Relaxed structures from a DFT study of N substituting for O at the (011) twin boundary in monoclinic HfO2

They can include metastable forms and reference structures, such as a clean host or a free molecule. Learned potentials proposed many of the starting structures, and made any amorphous part.

A periodic cell (Hf80NO159, charge -1), relaxed in r2SCAN:
240
Lattice="-3.3708 10.3634 -10.4455 3.3708 10.3634 10.4455 14.469 0 5.2227" pbc="T T T"
O -1.815 10.716 -9.156
O 0.504 10.235 -8.223
Hf -1.154 11.398 -7.234
Hf 1.105 8.794 -6.791
O 2.843 9.855 -6.515
O -0.453 7.651 -5.809
O -0.445 12.854 -5.796
O 0.044 10.324 -5.573
O 5.148 10.332 -5.585
O 1.855 8.135 -4.884
O 1.862 13.313 -4.882
Hf 3.575 9.213 -4.612
Hf 8.699 9.22 -4.61
Hf 0.683 6.624 -4.179
Hf 0.674 11.804 -4.181
Hf 5.796 11.803 -4.172
O 2.41 5.545 -3.905
O 2.405 10.727 -3.903
O 7.507 10.72 -3.903
O -0.89 7.739 -3.2
O 4.225 7.74 -3.2
O 9.335 7.727 -3.202
O -0.895 12.923 -3.193
O 4.218 12.923 -3.199
O 9.25 12.926 -3.215
O -0.397 5.071 -2.981
O 4.711 10.249 -2.974
O 9.81 10.225 -2.982
O -0.399 10.251 -2.97
O -0.398 15.434 -2.973
O 4.716 15.433 -2.975
O 1.421 7.269 -2.277
O 6.532 7.262 -2.27
O 1.416 12.447 -2.272
O 6.518 12.434 -2.263
N 11.617 12.437 -2.252
Hf 3.145 6.188 -2
Hf 8.26 6.188 -2.001
Hf 3.141 11.37 -2.002
Hf 8.271 11.38 -2.005
Hf 3.142 16.551 -2
Hf 0.246 3.593 -1.566
Hf 0.244 8.777 -1.565
Hf 5.364 8.782 -1.564
Hf 10.476 8.777 -1.567
Hf 10.49 13.926 -1.572
Hf 0.243 13.958 -1.565
Hf 5.36 13.957 -1.564
O 1.974 4.683 -1.295
O 7.086 4.673 -1.292
O 12.224 9.797 -1.306
O 1.97 9.857 -1.291
O 7.086 9.857 -1.291
O 1.971 15.035 -1.293
O 7.078 15.036 -1.294
O 3.789 2.476 -0.591
O 3.787 7.66 -0.588
O 8.897 7.657 -0.588
O 3.783 12.839 -0.588
O 8.883 12.843 -0.573
O 3.794 18.02 -0.591
O 4.282 5.148 -0.361
O 9.396 5.148 -0.365
O 4.28 10.33 -0.363
O 9.4 10.329 -0.367
O 4.277 15.512 -0.363
O 9.357 15.551 -0.344
O 1 2.954 0.301
O 6.098 2.952 0.338
O 0.984 8.13 0.334
O 6.096 8.136 0.341
O 11.202 8.138 0.349
O 0.982 13.313 0.338
O 6.089 13.323 0.344
O 0.986 18.494 0.342
O 6.098 18.501 0.338
O 11.175 13.374 0.403
Hf 2.707 4.029 0.613
Hf 7.82 4.029 0.611
Hf 2.707 9.211 0.61
Hf 7.825 9.216 0.606
Hf 12.936 9.212 0.605
Hf 2.709 14.393 0.61
Hf 7.828 14.399 0.611
Hf 12.927 14.404 0.615
Hf 2.721 19.574 0.611
Hf 4.922 6.622 1.049
Hf 10.035 6.622 1.047
Hf 4.925 11.805 1.045
Hf 10.041 11.814 1.038
Hf 4.925 16.986 1.05
Hf 10.035 16.991 1.048
Hf 4.919 1.431 1.052
O 1.533 5.539 1.328
O 6.648 5.545 1.32
O 11.762 5.544 1.316
O 1.534 10.722 1.322
O 6.65 10.727 1.318
O 11.772 10.742 1.303
O 1.536 15.901 1.32
O 6.645 15.909 1.324
O 11.768 15.933 1.33
O 3.368 2.563 2.019
O 8.468 2.559 2.022
O 3.354 7.745 2.022
O 8.463 7.741 2.022
O 3.351 12.92 2.022
O 8.461 12.924 2.029
O 3.343 18.093 2.024
O 8.462 18.106 2.023
O 8.956 5.07 2.246
O 3.845 10.253 2.248
O 8.96 10.251 2.243
O 3.847 15.429 2.247
O 3.844 5.074 2.252
O 8.957 15.435 2.257
O 5.666 2.084 2.951
O 10.775 2.083 2.956
O 5.661 7.266 2.951
O 10.771 7.261 2.952
O 5.66 12.444 2.951
O 10.762 12.43 2.965
O 5.656 17.634 2.951
O 10.77 17.631 2.961
Hf 7.385 1.006 3.223
Hf 2.27 6.185 3.231
Hf 7.385 6.186 3.224
Hf 12.5 6.185 3.222
Hf 2.274 11.369 3.223
Hf 7.39 11.37 3.219
Hf 12.498 11.37 3.22
Hf 2.273 16.549 3.223
Hf 7.382 16.555 3.224
Hf 12.497 16.555 3.226
Hf 4.484 3.592 3.662
Hf 9.601 3.596 3.659
Hf 4.488 8.778 3.658
Hf 9.601 8.778 3.654
Hf 4.49 13.959 3.658
Hf 9.601 13.959 3.657
Hf 9.601 19.145 3.664
O 6.214 4.675 3.932
O 11.322 4.678 3.925
O 11.332 9.847 3.923
O 6.216 9.855 3.928
O 6.214 15.038 3.932
O 11.329 15.033 3.93
O 11.319 20.226 3.934
O 8.024 2.479 4.632
O 13.138 2.494 4.63
O 2.915 7.666 4.637
O 8.029 7.662 4.632
O 13.14 7.661 4.634
O 2.917 12.841 4.633
O 8.028 12.841 4.636
O 13.14 12.839 4.636
O 8.026 18.023 4.635
O 13.142 18.019 4.638
O 3.421 5.157 4.863
O 8.522 5.152 4.858
O 13.638 5.154 4.851
O 3.412 10.331 4.858
O 8.526 10.332 4.854
O 13.636 10.33 4.861
O 3.412 15.508 4.857
O 8.522 15.512 4.862
O 13.636 15.508 4.861
O 10.322 2.962 5.562
O 5.226 8.136 5.562
O 10.335 8.139 5.561
O 5.226 13.318 5.559
O 10.336 13.32 5.565
O 10.336 18.498 5.564
Hf 6.951 4.03 5.833
Hf 12.063 4.028 5.835
Hf 6.953 9.212 5.831
Hf 12.064 9.21 5.833
Hf 6.952 14.395 5.836
Hf 12.063 14.393 5.835
Hf 14.31 1.47 6.33
Hf 4.052 6.624 6.274
Hf 9.169 6.62 6.273
Hf 14.276 6.615 6.273
Hf 4.055 11.803 6.269
Hf 9.167 11.803 6.268
Hf 14.278 11.802 6.269
Hf 9.167 16.988 6.27
Hf 14.28 16.984 6.269
O 5.779 5.546 6.543
O 10.888 5.546 6.544
O 5.783 10.728 6.535
O 10.894 10.728 6.538
O 10.891 15.906 6.542
O 7.593 7.74 7.245
O 12.706 7.741 7.243
O 2.482 12.921 7.243
O 7.596 12.921 7.245
O 12.706 12.918 7.245
O 2.48 7.747 7.251
O 13.202 5.072 7.463
O 2.98 10.256 7.469
O 8.092 10.25 7.463
O 13.201 10.252 7.47
O 8.087 15.431 7.473
O 13.199 15.425 7.47
O 4.787 7.262 8.178
O 9.905 7.265 8.174
O 15.021 7.28 8.166
O 4.796 12.448 8.162
O 9.904 12.446 8.171
O 15.016 12.447 8.171
O 15.006 17.607 8.179
Hf 6.516 11.366 8.443
Hf 11.63 11.37 8.446
Hf 11.635 6.182 8.45
Hf 3.614 8.787 8.891
Hf 8.733 8.777 8.879
Hf 13.845 8.781 8.88
Hf 8.73 13.958 8.885
Hf 13.844 13.959 8.882
O 5.352 9.845 9.142
O 15.56 4.715 9.189
O 10.458 9.858 9.151
O 15.569 9.864 9.16
O 15.573 15.03 9.154
O 12.272 7.68 9.851
O 12.272 12.844 9.856
O 7.659 10.331 10.067
O 12.767 10.339 10.082
O 14.58 8.142 10.785
O 14.582 13.315 10.786
Hf 11.195 9.215 11.056
Hf 16.306 9.217 11.061
Hf 16.308 14.394 11.058
Hf 13.413 11.803 11.499
O 10.029 10.732 11.762
O 15.137 10.727 11.773
O 12.333 10.251 12.693
Hf 15.88 11.371 13.685
O 17 10.32 15.298

A periodic cell (Hf80NO159, charge -1), relaxed in r2SCAN:
240
Lattice="-3.3708 10.3634 -10.4455 3.3708 10.3634 10.4455 14.469 0 5.2227" pbc="T T T"
Hf -2.48 10.583 -8.922
O -0.754 9.496 -8.647
O -1.742 11.231 -7.03
O 3.37 11.224 -7.015
Hf 5.097 10.15 -6.743
Hf -0.03 10.152 -6.747
Hf 2.193 12.738 -6.306
O -1.192 8.633 -6.033
O 3.923 8.635 -6.033
O -1.177 13.81 -6.036
O 0.624 6.438 -5.332
O 0.623 11.616 -5.331
O 5.733 11.619 -5.331
O 1.117 9.107 -5.105
O 6.232 9.108 -5.107
O 1.124 14.291 -5.107
O 2.934 6.915 -4.404
O 2.931 12.092 -4.403
O 8.044 12.091 -4.395
Hf -0.453 7.991 -4.127
Hf 4.66 7.993 -4.13
Hf -0.467 13.17 -4.139
Hf 4.657 13.171 -4.131
Hf 1.762 5.4 -3.698
Hf 1.757 10.58 -3.694
Hf 6.881 10.588 -3.695
Hf 1.757 15.761 -3.699
O 3.485 9.505 -3.424
O 8.59 9.485 -3.417
O 3.48 14.684 -3.425
O 0.19 6.515 -2.72
O 5.302 6.515 -2.72
O 10.398 11.636 -2.735
O 0.188 11.698 -2.72
O 5.3 11.697 -2.721
O 0.186 16.883 -2.72
O 0.688 3.842 -2.52
O 0.681 9.025 -2.492
O 5.791 9.023 -2.494
O 10.913 9.01 -2.499
O 0.679 14.211 -2.495
O 5.781 14.209 -2.493
O 2.498 6.036 -1.794
O 7.61 6.04 -1.791
O 2.496 11.223 -1.791
O 7.606 11.216 -1.786
O 2.491 16.403 -1.792
Hf 4.224 4.964 -1.519
Hf 4.224 10.145 -1.52
Hf 9.344 10.148 -1.522
Hf 4.22 15.329 -1.522
Hf 1.326 2.375 -1.092
Hf 1.324 7.542 -1.066
Hf 6.438 7.558 -1.081
Hf 11.553 7.554 -1.084
Hf 1.322 12.737 -1.087
Hf 6.442 12.739 -1.084
Hf 11.527 12.77 -1.126
Hf 1.324 17.918 -1.085
O 3.064 3.441 -0.824
O 3.05 8.631 -0.817
O 8.164 8.627 -0.809
O 3.047 13.815 -0.813
O 8.15 13.82 -0.799
O 4.866 6.435 -0.109
O 9.981 6.437 -0.109
O 4.86 11.618 -0.109
O 9.968 11.623 -0.112
O 4.868 16.799 -0.109
O 0.267 3.923 0.058
O 5.366 3.926 0.115
O 0.244 9.11 0.116
O 5.358 9.106 0.115
O 10.477 9.11 0.113
O 0.245 14.29 0.116
O 5.355 14.29 0.117
O 10.466 14.283 0.146
O 0.246 19.466 0.115
O 2.071 1.728 0.808
O 2.052 6.923 0.822
O 7.176 6.91 0.821
O 12.291 6.91 0.818
O 2.058 12.098 0.817
O 7.166 12.092 0.822
O 12.287 12.1 0.834
O 2.063 17.273 0.816
O 7.179 17.272 0.815
Hf 3.787 2.811 1.089
Hf 8.904 2.807 1.096
Hf 3.768 7.979 1.09
Hf 8.902 7.992 1.09
Hf 3.786 13.171 1.088
Hf 8.898 13.172 1.09
Hf 3.791 18.353 1.09
Hf 6.002 5.398 1.529
Hf 11.117 5.399 1.529
Hf 0.887 10.582 1.527
Hf 5.997 10.577 1.525
Hf 11.12 10.595 1.517
Hf 0.889 15.762 1.525
Hf 6.005 15.762 1.525
Hf 11.112 15.764 1.524
Hf 0.848 5.339 1.559
O 2.639 4.337 1.785
O 7.73 4.319 1.8
O 12.841 4.317 1.795
O 2.617 9.513 1.798
O 7.725 9.502 1.799
O 12.842 9.504 1.797
O 2.615 14.685 1.799
O 7.723 14.683 1.809
O 12.843 14.693 1.798
O 4.432 1.335 2.5
O 9.547 1.334 2.504
O 4.438 6.52 2.503
O 9.542 6.516 2.5
O 4.43 11.702 2.501
O 9.543 11.699 2.503
O 4.431 16.881 2.502
O 9.54 16.881 2.506
O 4.932 3.845 2.727
O 10.04 3.846 2.729
O 4.92 9.03 2.73
O 10.035 9.028 2.724
O 4.925 14.21 2.725
O 10.034 14.212 2.738
O 4.925 19.392 2.728
O 10.041 19.391 2.727
O 6.741 6.042 3.432
O 11.854 6.046 3.423
O 1.645 6.062 3.433
O 1.629 11.232 3.427
O 6.739 11.222 3.431
O 11.85 11.222 3.433
O 1.628 16.407 3.427
O 6.737 16.408 3.431
O 11.852 16.408 3.431
Hf 3.348 4.965 3.699
Hf 8.466 4.961 3.705
Hf 13.582 4.96 3.699
Hf 3.352 10.147 3.702
Hf 8.467 10.145 3.7
Hf 13.578 10.144 3.701
Hf 3.355 15.329 3.7
Hf 8.464 15.329 3.705
Hf 13.577 15.329 3.699
Hf 5.566 7.555 4.136
Hf 10.682 7.555 4.135
Hf 5.569 12.737 4.135
Hf 10.68 12.736 4.136
Hf 5.567 17.924 4.139
Hf 10.681 17.92 4.14
Hf 10.695 2.379 4.158
O 7.288 3.45 4.41
O 12.403 3.468 4.417
O 2.178 8.644 4.415
O 7.292 8.634 4.408
O 12.405 8.635 4.405
O 2.18 13.818 4.409
O 7.293 13.814 4.412
O 12.405 13.815 4.41
O 12.405 18.999 4.414
O 14.234 1.254 5.109
O 3.995 6.44 5.114
O 9.104 6.442 5.109
O 14.205 6.428 5.12
O 3.997 11.621 5.111
O 9.107 11.62 5.113
O 14.218 11.62 5.114
O 9.107 16.802 5.116
O 14.222 16.799 5.113
O 9.588 3.928 5.335
O 4.491 9.109 5.339
O 9.601 9.111 5.336
O 4.492 14.292 5.329
O 9.601 14.29 5.343
O 6.301 6.913 6.041
O 11.414 6.919 6.032
O 6.303 12.096 6.041
O 11.416 12.095 6.041
O 11.419 17.269 6.039
Hf 13.179 2.829 6.345
Hf 2.914 7.991 6.313
Hf 8.03 7.987 6.311
Hf 13.146 7.987 6.315
Hf 2.92 13.172 6.308
Hf 8.031 13.171 6.315
Hf 13.142 13.172 6.313
Hf 13.143 18.352 6.317
Hf 5.135 10.579 6.749
Hf 10.246 10.579 6.749
Hf 10.244 5.404 6.754
Hf 10.244 15.763 6.751
O 11.912 4.301 7.012
O 6.861 9.502 7.02
O 11.972 9.505 7.023
O 6.862 14.689 7.017
O 11.969 14.682 7.025
O 8.65 6.52 7.726
O 13.777 6.556 7.735
O 3.561 11.697 7.721
O 8.673 11.697 7.724
O 13.784 11.705 7.726
O 13.784 16.872 7.724
N 14.273 3.841 7.923
O 9.171 9.027 7.948
O 14.281 14.211 7.95
O 4.055 9.029 7.95
O 14.286 9.047 7.953
O 9.168 14.207 7.951
O 10.977 6.058 8.631
O 5.873 11.217 8.648
O 10.983 11.226 8.651
Hf 12.742 4.932 8.9
Hf 7.598 10.143 8.925
Hf 12.709 10.146 8.926
Hf 12.707 15.328 8.926
Hf 9.818 7.545 9.354
Hf 14.922 7.552 9.356
Hf 9.811 12.736 9.363
Hf 14.923 12.738 9.361
O 6.423 8.63 9.631
O 11.535 8.639 9.636
O 11.537 13.814 9.636
O 13.362 6.435 10.34
O 8.243 11.617 10.335
O 13.352 11.621 10.337
O 8.729 9.109 10.563
O 13.845 9.112 10.563
O 13.845 14.289 10.561
O 15.662 6.916 11.266
O 10.55 12.091 11.265
O 15.663 12.092 11.261
Hf 12.276 7.986 11.532
Hf 9.375 10.579 11.974
Hf 14.489 10.583 11.975
O 11.101 9.499 12.246
O 16.214 9.504 12.249
O 15.229 11.228 13.876
Hf 16.952 10.149 14.152

A periodic cell (Hf108NO215, charge -1), relaxed in r2SCAN:
324
Lattice="9.3556 -7.3571 0 5.9847 7.3571 0 -0.0218 0.1695 32.8333" pbc="T T T"
O 9.645 -6.718 0.205
O 5.404 0.642 0.218
O 10.518 0.638 0.217
O 5.941 -1.959 1.107
O 11.055 -1.957 1.105
O 6.812 5.395 1.102
O 3.028 0.934 1.436
O 8.145 0.935 1.437
O 13.256 0.942 1.431
Hf 9.007 -5.005 1.495
O 8.318 -2.895 1.457
Hf 9.876 2.35 1.498
Hf 4.755 2.352 1.511
O 4.077 4.46 1.456
O 9.19 4.457 1.453
Hf 4.317 -0.878 1.667
Hf 9.432 -0.878 1.67
Hf 14.544 -0.876 1.661
O 10.748 -4.43 2.302
O 6.505 2.922 2.307
O 11.619 2.926 2.307
O 9.549 -6.741 2.678
O 5.305 0.614 2.692
O 10.423 0.617 2.692
Hf 6.776 -2.787 2.977
Hf 11.895 -2.786 2.977
Hf 7.646 4.57 2.972
O 2.697 -0.875 3.194
O 7.812 -0.869 3.208
O 12.933 -0.861 3.191
O 7.911 -4.652 3.366
Hf 2.057 1.164 3.368
Hf 7.168 1.166 3.374
Hf 12.288 1.164 3.362
O 3.657 2.707 3.371
O 8.783 2.706 3.368
O 4.996 -1.911 3.471
O 10.11 -1.912 3.467
O 5.871 5.449 3.46
O 10.315 -5.44 4.898
O 6.104 1.909 4.924
O 11.216 1.934 4.916
O 7.402 -2.74 4.997
O 12.535 -2.71 4.982
O 8.288 4.623 4.994
Hf 3.896 -1.236 5.073
Hf 9.025 -1.242 5.077
Hf 14.146 -1.235 5.075
O 3.239 0.779 5.129
O 8.365 0.796 5.153
O 13.455 0.795 5.154
Hf 8.552 -4.602 5.436
Hf 9.425 2.756 5.433
Hf 4.277 2.763 5.473
O 4.582 -3.008 6.046
O 9.686 -3.005 6.039
O 5.646 -0.66 5.971
O 10.758 -0.643 5.954
O 5.471 4.354 6.032
O 6.528 6.703 5.958
Hf 6.782 0.923 6.665
Hf 11.889 0.905 6.665
Hf 1.703 0.987 6.692
O 6.98 -4.496 6.925
Hf 6.35 -2.453 6.934
Hf 11.488 -2.502 6.938
N 2.752 2.85 6.942
O 7.87 2.869 6.919
Hf 7.218 4.929 6.926
O 7.921 -0.969 7.044
O 13.042 -0.97 7.043
O 2.821 -0.95 7.047
O 9.241 -5.563 7.23
O 10.133 1.804 7.23
O 5.069 1.802 7.255
O 5.211 -1.815 8.514
O 10.32 -1.827 8.515
O 6.084 5.557 8.516
O 2.289 0.93 8.742
O 7.438 0.963 8.699
O 12.531 0.959 8.698
Hf 8.118 -4.915 8.802
O 7.484 -2.866 8.822
Hf 3.841 2.455 8.769
Hf 8.99 2.451 8.799
O 8.354 4.497 8.82
O 12.611 -2.828 8.873
Hf 3.444 -0.926 9.073
Hf 8.572 -0.928 9.065
Hf 13.669 -0.927 9.067
O 9.875 -4.356 9.711
O 5.645 3.01 9.694
O 10.758 3.005 9.698
O 8.817 -6.705 9.783
O 4.587 0.639 9.76
O 9.705 0.648 9.767
Hf 5.916 -2.756 10.305
Hf 11.026 -2.762 10.307
Hf 6.78 4.592 10.302
O 1.877 -0.809 10.602
O 6.992 -0.798 10.58
O 12.103 -0.789 10.597
Hf 6.314 1.245 10.647
O 7.055 -4.62 10.746
Hf 1.212 1.23 10.67
Hf 11.441 1.24 10.668
O 2.803 2.733 10.747
O 7.935 2.736 10.741
O 4.128 -1.937 10.829
O 9.238 -1.927 10.828
O 5.006 5.437 10.834
O 9.466 -5.448 12.277
O 5.222 1.907 12.264
O 10.338 1.909 12.268
O 6.553 -2.703 12.373
O 11.666 -2.703 12.375
Hf 3.046 -1.173 12.379
Hf 8.16 -1.162 12.374
Hf 13.277 -1.164 12.376
O 7.421 4.643 12.377
O 2.409 0.864 12.54
O 7.519 0.869 12.531
O 12.638 0.871 12.541
Hf 7.691 -4.568 12.767
Hf 3.445 2.788 12.76
Hf 8.556 2.785 12.762
O 4.913 -0.62 13.048
O 10.026 -0.615 13.05
O 5.786 6.739 13.055
O 8.829 -2.923 13.433
O 4.587 4.43 13.43
O 9.701 4.428 13.433
Hf 0.79 0.877 14.076
Hf 5.901 0.877 14.067
Hf 11.017 0.878 14.074
Hf 5.457 -2.35 14.246
Hf 10.572 -2.35 14.245
Hf 6.327 5.004 14.247
O 6.145 -4.458 14.285
O 11.258 -4.459 14.283
O 2.079 -0.94 14.306
O 7.192 -0.934 14.304
O 12.307 -0.936 14.306
O 7.013 2.893 14.285
O 8.522 -5.396 14.634
O 4.28 1.96 14.628
O 9.392 1.958 14.63
O 4.819 -0.632 15.52
O 9.933 -0.633 15.522
O 5.692 6.724 15.526
Hf 7.395 -4.608 16.061
O 6.571 -2.693 16.06
O 11.685 -2.695 16.06
Hf 2.942 -1.058 16.122
Hf 8.054 -1.056 16.122
Hf 13.168 -1.056 16.122
Hf 3.154 2.748 16.058
Hf 8.265 2.745 16.06
O 7.443 4.66 16.06
O 1.939 0.946 16.163
O 7.052 0.945 16.166
O 12.164 0.947 16.164
O 3.944 -2.928 16.319
O 9.055 -2.929 16.321
O 4.814 4.428 16.317
O 8.529 -5.432 17.542
O 4.287 1.925 17.54
O 9.401 1.925 17.541
Hf 5.356 -2.548 17.811
Hf 10.469 -2.548 17.81
Hf 6.227 4.809 17.81
O 1.791 -1.044 17.893
O 6.905 -1.044 17.895
O 12.019 -1.044 17.894
O 6.139 -4.511 17.952
O 11.252 -4.512 17.95
Hf 0.808 0.861 18.05
O 7.01 2.845 17.952
Hf 5.922 0.861 18.05
Hf 11.035 0.86 18.051
O 4.419 -0.72 18.288
O 9.533 -0.72 18.289
O 14.646 -0.72 18.29
O 8.908 -3.105 19.059
O 4.665 4.252 19.057
O 9.778 4.253 19.058
Hf 7.687 -4.67 19.402
Hf 3.444 2.687 19.401
Hf 8.558 2.688 19.401
O 2.332 0.792 19.611
O 7.445 0.792 19.612
O 12.559 0.792 19.612
Hf 2.96 -1.26 19.716
Hf 8.074 -1.26 19.717
Hf 13.187 -1.26 19.717
O 6.517 -2.702 19.824
O 11.631 -2.703 19.823
O 7.388 4.655 19.823
O 9.318 -5.833 19.918
O 5.075 1.524 19.918
O 10.189 1.524 19.918
O 4.259 -1.6 21.245
O 9.373 -1.6 21.245
O 5.13 5.756 21.245
O 7.014 -4.67 21.416
O 2.772 2.687 21.416
O 7.885 2.687 21.416
Hf 1.2 1.234 21.501
Hf 6.313 1.234 21.501
Hf 11.426 1.234 21.501
O 1.875 -0.782 21.609
O 6.988 -0.782 21.61
O 12.101 -0.782 21.61
Hf 5.874 -2.74 21.825
Hf 10.987 -2.74 21.825
Hf 6.745 4.617 21.825
O 9.747 -4.289 22.227
O 5.505 3.068 22.227
O 10.618 3.068 22.227
O 8.915 -6.663 22.627
O 4.673 0.695 22.627
O 9.787 0.695 22.628
Hf 3.443 -0.852 23.066
Hf 8.556 -0.852 23.066
Hf 13.67 -0.852 23.066
O 7.448 -2.812 23.284
O 12.561 -2.812 23.284
O 8.319 4.545 23.284
Hf 8.113 -4.838 23.37
Hf 3.871 2.519 23.37
Hf 8.985 2.519 23.37
O 2.311 1.062 23.478
O 7.424 1.062 23.478
O 12.538 1.062 23.478
O 5.081 -1.955 23.648
O 10.194 -1.956 23.648
O 5.952 5.402 23.648
O 9.361 -5.231 24.919
O 5.119 2.126 24.919
O 10.232 2.126 24.92
O 2.775 -0.891 25.089
O 7.888 -0.891 25.089
O 13.001 -0.891 25.089
Hf 6.328 -2.349 25.201
Hf 11.441 -2.349 25.201
Hf 7.199 5.008 25.201
O 6.994 -4.375 25.285
O 2.752 2.982 25.284
O 7.866 2.982 25.284
Hf 1.643 1.022 25.504
Hf 6.756 1.021 25.504
Hf 11.87 1.021 25.505
O 5.526 -0.525 25.941
O 10.639 -0.524 25.941
O 6.397 6.833 25.941
O 4.694 -2.898 26.341
O 9.807 -2.898 26.341
O 5.565 4.459 26.34
Hf 8.568 -4.447 26.746
Hf 4.326 2.91 26.746
Hf 9.439 2.91 26.746
O 3.211 0.952 26.958
O 8.325 0.952 26.959
O 13.438 0.952 26.959
Hf 3.887 -1.063 27.07
Hf 9 -1.063 27.07
Hf 14.114 -1.063 27.07
O 7.427 -2.516 27.152
O 12.541 -2.515 27.152
O 8.299 4.841 27.152
O 10.183 -5.586 27.322
O 5.94 1.77 27.322
O 11.054 1.77 27.323
O 5.994 6.002 28.65
O 7.923 -4.484 28.745
O 5.123 -1.356 28.65
O 10.237 -1.354 28.65
O 3.681 2.874 28.745
O 8.795 2.872 28.745
Hf 2.125 1.431 28.854
Hf 7.238 1.431 28.855
Hf 12.352 1.431 28.855
O 2.755 -0.621 28.957
O 7.868 -0.622 28.957
O 12.982 -0.621 28.958
Hf 6.755 -2.518 29.17
Hf 11.868 -2.517 29.17
Hf 7.625 4.84 29.169
O 5.533 -4.082 29.508
O 10.646 -4.081 29.506
O 6.402 3.276 29.504
O 0.661 0.891 30.27
O 5.774 0.89 30.274
O 10.89 0.89 30.277
Hf 4.277 -0.689 30.52
Hf 9.39 -0.69 30.52
Hf 14.505 -0.689 30.521
O 8.303 -2.676 30.618
O 4.06 4.68 30.62
O 9.173 4.68 30.618
O 3.292 1.217 30.677
O 8.405 1.215 30.677
O 13.52 1.216 30.677
Hf 9.09 -4.639 30.761
Hf 4.848 2.719 30.764
Hf 9.959 2.718 30.761
O 5.913 -1.753 31.028
O 11.027 -1.753 31.027
O 6.786 5.606 31.026
O 10.512 -4.255 32.241
O 6.274 3.103 32.234
O 11.379 3.101 32.243
O 3.151 -0.776 32.406
O 8.263 -0.776 32.407
O 13.376 -0.776 32.406
O 7.878 -4.488 32.512
Hf 7.047 -2.577 32.511
Hf 12.159 -2.58 32.512
Hf 2.15 1.228 32.453
Hf 7.261 1.229 32.456
Hf 12.374 1.229 32.45
O 3.638 2.865 32.518
O 8.75 2.864 32.515
Hf 7.918 4.776 32.509
